Computed values

Formula & Symmetry & System & Method & Remark & Result \\
\hline
cubic diamond (carbon) & - & Pd_C center, net spin 3 μB at charge -1 and 2 μB at charge -2 & HISS & such values missed their lab check & spectral width of the emission at T = 0 K (h⁺ capture, initial q = -2) 0.18 eV \\
wurtzite aluminum nitride & - & Co_Al center, net spin 5 μB at charge +1 and 4 μB at charge 0 & DD-r2SCAN & such values missed their lab check & emission linewidth at 0 K for electron capture by the +1 charge state 0.55 eV \\
4H-silicon carbide & - & nearest-neighbor Ge_Si–V_Si pair, on the hexagonal site of Si and the hexagonal site of Si, net spin 2 μB at charge 0 and 3 μB at charge -1, in a metastable form at charge 0 & DD-r2SCAN & the same atoms are lower as another defect; may be a broken-symmetry spin state; the pair isn't bound at some charges; such values missed their lab check & emission linewidth at 0 K for electron capture by the 0 charge state 0.32 eV; spectral width of the emission at T = 0 K (h⁺ capture, initial q = -1) 0.32 eV \\
zinc-blende CdTe & F-43m & Au on Cd's site, net spin 1 μB at charge 0 and 0 μB at charge -1 & DD-r2SCAN & such values missed their lab check & emission linewidth at 0 K for electron capture by the 0 charge state 0.10 eV; spectral width of the emission at T = 0 K (h⁺ capture, initial q = -1) 0.09 eV \\